Calculated properties

RPBE gives Co substituting for Si at the coincidence interface of tetragonal MoSi₂(110) with Ti-terminated TiN(111) (one solute atom per 0.71 nm², matched at 4:9 surface cells, rotated by 0.1°, TiN strained by 0.9% and 0.6%) (remark: not checked against measurements; an idealized interface, with no sites tried inside the TiN) a lowest segregation energy, referenced to a substitutional site in bulk MoSi₂ (negative values favour segregation) of -1.01 eV.
RPBE gives Cu substitution for Mo at the (103)[010] symmetric tilt GB in C11b-type MoSi₂ (one solute atom per 0.99 nm²) (remark: not checked against measurements) a lowest segregation energy, referenced to a substitutional site in bulk MoSi₂ (negative values favour segregation) of -0.60 eV.